Computed values

According to transition-state theory on optB88-vdW//r2SCAN+rVV10, the reaction MoCl5 → MoCl4* + Cl* at a full inhibitor layer of butyl(dimethylamino)dimethylsilane (bound by SiMe2(nBu)(NMe2) → SiC8H20N* + ½ H2; 2.0 per nm²) on bare Mo(110) (1.54 nm² cell, gas at 10 Pa) (remark: not checked against measurements; an upper limit; the inhibitors move aside, over an unknown barrier; with estimated vibrations) has a log10 of the reactive sticking coefficient at 400 °C of 0.0. According to transition-state theory on optB88-vdW//r2SCAN+rVV10, the reaction [C2H5O]* + MoOCl4 → Cl* + [C2H5O]MoOCl3 at a full inhibitor layer of ethanol (bound by EtOH → C2H5O* + ½ H2; 6.7 per nm²), less one molecule per cell, on clean (100)-oriented TiN surface (cell footprint 1.78 nm², gas pressure set to 10 Pa) (remark: not checked against measurements; no saddle was found; the products lie above the transition state; with estimated vibrations) has a log10 of the reactive sticking coefficient at 400 °C of 0.0. According to transition-state theory with Eckart tunneling on ωB97M-V//ωB97X-D3(BJ), the gas-phase reaction MoH2Cp2 + Si(NH2)4 → MoH(NH2)Cp2 + SiH(NH2)3 (second reactant: a molecular model of an amino group; surface modeled: silicon nitride) (remark: not checked against measurements) has a log10 P_rxn (per collision, T = 100 °C, high-pressure limit) of -38.4, a log10 P_rxn (per collision, T = 200 °C, high-pressure limit) of -31.7, a log10 P_rxn (per collision, T = 300 °C, high-pressure limit) of -27.3 and a log10 P_rxn (per collision, T = 400 °C, high-pressure limit) of -24.2. According to transition-state theory on rev-vdW-DF2//r2SCAN+rVV10, the reaction MoOCl4 → MoOCl3* + Cl* on pristine W(110) (cell footprint 1.13 nm², gas pressure set to 10 Pa) (remark: this method missed its lab check on sticking probabilities; an upper limit; no saddle was found) has a log10 of the reactive sticking coefficient at 250 °C of 0.0.